DFT results

## amorphous HfO2 with 6.7 OH per nm², Cl atom (in Cl4Ta; bonded to Ta, and to Hf of the surface) of the adsorbed product of the step O-H* + TaCl5 → O-TaCl4* + HCl, coverage 0.84 per nm²
PBEsol ΔSCF on r²SCAN+rVV10 geometries results
remark: its lab check passed, but had no case like this; one small patch, and a learned potential made the glass; the product may have lower forms
E$_B$(Cl 2p3/2) (adsorbate-free surface E$_{vac}$ = 0, calibrated to one experimental line): 203.33 eV

## OH-terminated m-ZrO$_2$($\bar{1}$11) (4.5 bridging OH nm⁻²), Cl atom (bonded to Ti; one of 2 alike) of intact adsorbed TiCl4, 0.75 nm⁻² coverage
r²SCAN ΔSCF on r²SCAN+rVV10 geometries results
remark: its lab check passed, but had no case like this; a bond of the surface opens
E$_B$(Cl 2p3/2) (adsorbate-free surface E$_{vac}$ = 0, calibrated to one experimental line): 202.84 eV